Calculated properties

compound, symmetry, functional, bulk modulus [GPa]
L12 ZrRh3, Pm-3m, PBE+D3, 232